DFT results

With r2SCAN+rVV10, we obtain for the band of the Hf-Cl stretch of Cl bonded to Hf (one mode per cell) at the reacting site after the step O-H* + O-HfCl3* → (O)2HfCl2* + HCl (earlier: HfCl4 binds at O-H and loses Cl as HCl) on hydroxylated α-Al2O3(0001), with 15.3 bridging OH per nm² (1.4 nm² cell) (remark: the product may have lower forms) a mean internuclear distance r of the bonds taking part in the stretch of 2.407 angstrom and a bond-parallel Cartesian force constant k∥ between the two bonded atoms of 10.0 eV/Å².
With B2GP-PLYP-D3(BJ)//ωB97X-D3(BJ), we obtain for the gas-phase dissociative ionization e⁻ + AlOF2 → AlF2⁺ + O + 2 e⁻ (remark: not checked against measurements) a thermochemical threshold Eth(0 K) of 13.16 eV.
With r²SCAN, we obtain for elemental silicon (Fd-3m) (uniaxial tension along [111] superimposed on a constant hydrostatic tensile stress of 2 GPa, other stress components relaxed, stress and strain relative to the hydrostatic state) an interatomic distance for the most elongated Si–Si neighbor pair under 0% tensile strain of 2.373 angstrom, an interatomic distance for the most elongated Si–Si neighbor pair under 1% tensile strain of 2.388 angstrom, an interatomic distance for the most elongated Si–Si neighbor pair under 2.5% tensile strain of 2.413 angstrom, an interatomic distance for the most elongated Si–Si neighbor pair under 5% tensile strain of 2.458 angstrom, an interatomic distance for the most elongated Si–Si neighbor pair under 7.5% tensile strain of 2.510 angstrom and an interatomic distance for the most elongated Si–Si neighbor pair under 10% tensile strain of 2.566 angstrom.
Calculations on gaseous RuHI2 with PBE0-D3(BJ) yield a quartet-to-broken-symmetry-doublet energy difference of 52.0 kJ mol⁻¹.
With ωB97X-D3(BJ), we obtain for the gas-phase protolysis IrCl3 + CH3OH → Ir(CH3O)Cl2 + HCl (remark: a ground state's spin is unsure) a ΔSr(T = 298 K, P = 1 bar) of -25.9 J/(mol K) and a ΔZPE_rxn of -9.4 kJ mol⁻¹.
With TASK on r2SCAN geometries, we obtain for the intrinsic stacking fault on (111) in InSb (F-43m) (repeated every 53 Å) (remark: not checked against measurements) a calculated band gap of the unfaulted crystal of 0.391 eV.
Calculations on a Cl atom (bonded to Si; one of 3 alike) of intact adsorbed SiCl4 on Ru(0001)-p(2×2)-O (θ = 1/4, hcp sites) (at a coverage of 0.99/nm²) with PBEsol ΔSCF on r2SCAN+rVV10 geometries (remark: not checked against measurements; at best metastable, as a reacted form is lower) yield a Cl 2p3/2 core-electron binding energy shift (ΔCEBE) relative to Cl bound to Si in an isolated SiCl4 molecule once the adsorbate-free substrate's work function is added of -1.13 eV.
With a collision-limit estimate on ωB97M-V//PBE0-D3(BJ), we obtain for the gas-phase reaction GeH3(nPr) → GeH3 + nPr (remark: not checked against measurements) an upper-limit estimate of log10(k∞ / s⁻¹) at T = 200 °C of -15.2, an upper-limit estimate of log10(k∞ / s⁻¹) at T = 300 °C of -9.2 and an upper-limit estimate of log10(k∞ / s⁻¹) at T = 400 °C of -5.0.
Calculations on the reaction CF3CF2CH3(g) + e⁻ → CH3CF2⁻(g) + CF3(g) (parent molecule: 1,1,1,2,2-pentafluoropropane) with r2SCAN-D4//ωB97X-D3(BJ) (remark: not checked against measurements) yield a thermochemical threshold Eth(0 K) of 3.24 eV.
With rev-vdW-DF2//r2SCAN+rVV10, we obtain for the reaction Ga(NH3)* + 3 F* → Ga vacancy + GaF3(NH3)(g) at a top Ga atom (originally bonded to 3 F and 2 O) on fluorinated β-Ga2O3(010) with 11.6×10¹⁴ F/cm² (1.37 nm² slab cell) (remark: not checked against measurements; the surface is metastable, as it has a lower form) an etch product desorption energy of 4.42 eV.
Calculations on CH3CH2C(O)CCHCCHCH* → CH3CH2C(O)CCHC* + C2H2* on Mo(110) with r2SCAN+rVV10//rev-vdW-DF2 (remark: the same calculation in rev-vdW-DF2 missed its lab check; the barrier may be too low, as DFT didn't follow the whole path) yield an activation energy (Ea) relative to the adsorbed reactant state of 0.61 eV.
With r2SCAN+rVV10, we obtain for a slab model of the monoclinic ZrO2 (-111) surface (P21/c, free-standing, 5 cation layers) (4 O replaced by NH on each surface per 44 Å² cell) (remark: not checked against measurements) a cation layer 1–2 spacing change vs. bulk (layer 1 at surface, avg. of both sides) of -0.6 % and a cation layer 2–3 spacing change vs. bulk (layer 1 at surface, avg. of both sides) of 0.6 %.
Calculations on the gas-phase dissociation GeH2(NCMe)⁻ (in loosely held pieces) → GeH2⁻ + MeCN (NCMe: acetonitrile) with ωB97M-V//ωB97X-D3(BJ) (remark: not checked against measurements) yield a reaction energy for dissociation at 0 K of 0.48 eV.
Calculations on copper(111) (Fm-3m) (non-reconstructed) with RPBE on rescaled PBEsol geometries (remark: not checked against measurements) yield a surface formation energy of 1.09 J m⁻². Experiment gives Cu (Fm-3m) a mean surface energy of 1.65 J/m² (solid-vapor).
Calculations on interstitial O in amorphous In-Zn oxide (In:Zn = 1:5) (at a site where it rests at charge 0 as a peroxide ion, with O bonded to Zn at 1.99 Å, Zn at 2.01 Å, Zn at 2.30 Å, and O bonded to Zn at 1.96 Å, Zn at 2.05 Å) with HSE06 (relaxed in HSE06) (remark: a learned potential made the glass; not checked against measurements, and a related check on crystals missed; one site in one model) yield an effective U parameter (correlation energy) of -0.84 eV.
With HSE, we obtain for Y-doped polar orthorhombic ZrO2 (Pca2₁) with Y on 6.25% of cation sites and charge-compensating vacancies on 1.56% of O sites (zero pressure, one Zr30Y2O63 SQS) (remark: not checked against measurements) a calculated electronic band gap (counting any defect levels) of 4.93 eV.
With GGA-PBEsol, we obtain for the Al vacancy (VAl) in scandium trialuminide (Pm-3m) (remark: the same calculation in r2SCAN missed its lab check on diffusion in compounds) a migration energy of 0.98 eV and an Ea of diffusion including the defect formation energy, stoichiometric compound at 300 °C of 2.27 eV.
Calculations on an O atom (bonded to 2 In and 1 Ga at 1.85 to 2.15 Å) in amorphous InGaZnO4 of low density (4.75 g/cm³) (defect-free, quenched sample 5) with r²SCAN (remark: such values missed their lab check; a learned potential made the glass) yield a C_Q(¹⁷O) of 4.73 MHz and an EFG asymmetry parameter η of 0.09.
Calculations on gaseous AlCl2Br (name: bromodichloroaluminium) with ωB97M-V//ωB97X-D3(BJ) yield a Br 4p contribution to the hole orbital after ionisation without geometry relaxation of 80 %, a Cl 3p contribution to the hole orbital after ionisation without geometry relaxation of 19 % and a √⟨r²⟩ of the orbital emptied upon vertical ionization of 1.9 angstrom.
With DFT-LDA, we obtain for the AbC BaC structure of the antiparallel (AP) bilayer with SnSe2 above ZrSe2 (stacking sequence read from the bottom up, capital letters denote anions, lattice-matched by strain) (remark: not checked against measurements) a calculated electronic band gap of 0.26 eV.
Calculations on CH3NCH* dissociation into CH3NC* + H* on ScSi(010) (Sc/Si termination, c < a < b setting) with r2SCAN+rVV10//rev-vdW-DF2 (remark: the same calculation in rev-vdW-DF2 missed its lab check) yield an activation energy (Ea) relative to the adsorbed reactant state of 0.87 eV.
With ωB97M(2)//PBE0-D3(BJ), we obtain for the gas-phase reaction Ti(OMe)4(OH2) → Ti(OMe)4 + H2O (remark: not checked against measurements) a ΔH_diss(298 K) of the bond of 36.9 kJ mol⁻¹.
Calculations on a C atom (bonded to 2 H, C and Ga; C-C 1.52 Å, C-Ga 2.10 Å; one of 2 alike) of intact adsorbed GaEt3 on clean NiAl(110) (at a coverage of 1.08/nm²) with r2SCAN ΔSCF on r2SCAN+rVV10 geometries (remark: not checked against measurements; at best metastable, as a reacted form is lower) yield a core-level C 1s binding-energy shift (relative to C bonded to 2 H, C and Ga in gaseous GaEt3, after adding the adsorbate-free surface's work function) of -1.37 eV, an initial-state part of the C 1s shift (relative to C bonded to 2 H, C and Ga in gaseous GaEt3, after adding the adsorbate-free surface's work function) of 1.20 eV and a final-state (screening) part of the C 1s shift (relative to C bonded to 2 H, C and Ga in gaseous GaEt3, after adding the adsorbate-free surface's work function) of -2.57 eV.
Calculations on an In atom (neighbours O at 2.16, 2.17, 2.18, 2.20 and 2.31 Å; nearest metal Ga at 2.97 Å; 2.13 Å from the defect) at an O vacancy (charge +1; the missing O was bonded to 1 In, 1 Ga and 2 Zn; nearest metals Ga at 1.6 Å, In at 2.1 Å, Zn at 2.2 Å, Zn at 2.9 Å and Zn at 2.9 Å) in amorphous In-Ga-Zn-O (In:Ga:Zn = 5:1:6) with HSE06 on r2SCAN geometries (remark: a learned potential made the glass; it may ionize in a larger cell; this form is never the stable one in HSE06) yield a local s spin magnetization inside the PAW sphere of 0.054 electrons, an on-site p spin magnetisation within the PAW radius of 0.043 electrons and a local d spin magnetization in the PAW sphere of 0.013 electrons.